DFT results

crystal	space group	case	functional	surface energy [J m-2]
Be2InSbN4(120) slab	Pmn21	-	r2SCAN	1.19
TiB	Pnma	(201) surface	r2SCAN	3.28
Ba2YReO6(110) slab	Fm-3m	-	r2SCAN	1.26
VFe4Co	P3m1	(11-20) surface	r2SCAN	2.55
Fe5C2	C2/c	(30-1) surface	r2SCAN	2.35
RbAgHfSe3	Cmcm	(152) surface	r²SCAN+rVV10	0.49
ZrFe3Si2(11-21) slab	P6/mmm	-	r2SCAN	2.17
Cd2FeSbO6(0001) slab	R3	-	r2SCAN	0.74